Calculated properties

HSE06 + spin-orbit coupling gives valence-band holes in Ca$_{2}$O$_{4}$Sn (Cmce) a Seebeck coefficient at 300 K (doping 1e+18 per cm³) of 744 μV/K, a Seebeck coefficient at 300 K (doping 1e+19 per cm³) of 546 μV/K, a Seebeck coefficient at 300 K (doping 1e+20 per cm³) of 349 μV/K and a Seebeck coefficient at 300 K (doping 1e+21 per cm³) of 161 μV/K.

HSE06 + spin-orbit coupling gives electrons in Ca3Al2Ge2 (Immm) a Seebeck coefficient at 300 K (doping 1e+18 per cm³) of -1 μV/K, a Seebeck coefficient at 300 K (doping 1e+19 per cm³) of -1 μV/K and a Seebeck coefficient at 300 K (doping 1e+21 per cm³) of 1 μV/K.

HSE06 + spin-orbit coupling gives n-type conduction in MgS (R3m) a Seebeck coefficient at 300 K (doping 1e+18 per cm³) of -326 μV/K, a Seebeck coefficient at 300 K (doping 1e+19 per cm³) of -145 μV/K and a Seebeck coefficient at 300 K (doping 1e+20 per cm³) of -36 μV/K.

HSE06 gives holes in Bi2Te2O5(TeO3)2 (P21/c) (remark: The holes are so heavy that they may hop rather than move in bands, which the calculation assumes) a Seebeck coefficient at 300 K (doping 1e+18 per cm³) of 682 μV/K, a Seebeck coefficient at 300 K (doping 1e+19 per cm³) of 483 μV/K, a Seebeck coefficient at 300 K (doping 1e+20 per cm³) of 286 μV/K and a Seebeck coefficient at 300 K (doping 1e+21 per cm³) of 94 μV/K.